First-principles data

## FePdZr4 in P4/mmm, no. 123
r²SCAN results
electronic DOS in a window of about ±0.2 eV centered on the Fermi energy: 0.977 states/eV per atom
near-E_F spin polarization: -27.59 %
maximum local spin moment: 1.856 Bohr magnetons

## AlMo2Sb3 in P-4m2, no. 115, fixed Nb2AlSb3 cell
GGA-PBEsol results
electronic DOS in a window of about ±0.2 eV centered on the Fermi energy: 0.851 states/eV per atom
direction-averaged Drude plasma frequency: 2.728 eV
in-plane Drude plasma frequency: 2.965 eV
Drude ħω_p (c-axis component): 2.175 eV
product of resistivity and electron mean free path, averaged over directions: 19.28 10⁻¹⁶ Ω m²
(ρλ)_ab: 15.63 10⁻¹⁶ Ω m²

## LaNiSb2 in P4/nmm, no. 129
r²SCAN results
electronic DOS in a window of about ±0.2 eV centered on the Fermi energy: 0.629 states/eV per atom

## Ge3LaRu in I4mm, no. 107
BEEF-vdW results
electronic DOS in a window of about ±0.2 eV centered on the Fermi energy: 0.424 states/eV per atom